Calculated properties

formula & space group & case & theory & remark & substitution energy [eV] \\
\hline
Ga$_6$N$_3$As$_2$Sb & Cm & gallium-site iron (site 4 of 6), 1 in every 18 substituted & MACE-MPA-0 (machine-learned potential) & - & 0.85 \\
La$_4$Au$_3$Ag & Pm & silver-site cadmium, 1 in every 4 substituted & vdW-DF-cx & doubtful: it includes the strain energy of another functional's geometry & 0.04 \\
α-PbO2-type GeO2 & Pbcn & Pd substituting for Ge, 1 in 8 & PBEsol & - & 4.07 \\
Ti2Mn2IrCoGe2 & P-4m2 & Fe substituting for Co, 1 in 4 & PBEsol & - & -0.01 \\